Calculated properties

formula	space group	functional	remark	energy of formation [eV/atom]
Y6AuAg5	P2/m, monoclinic	PET-OMat-S (machine-learned potential)	-	-0.4
AgCu2	I4/mmm, tetragonal	rev-vdW-DF2	doubtful: it includes the strain energy of another functional's geometry	0.1
VSiGe	P3_212, trigonal	OFR2	doubtful: it includes the strain energy of another functional's geometry	-0.3
ScGe2BiTe5	R3m, rhombohedral	rev-vdW-DF2	-	-0.4
La2Pt2SbP	P3m1, trigonal	PBEsol	-	-1.2
CaMg2CdTeSe3	Immm, orthorhombic	PBEsol	-	-1.1
SnC7	P-43m, cubic	PBEsol	-	1.3
ScFeGe	I4/mmm	PBEsol	-	-0.6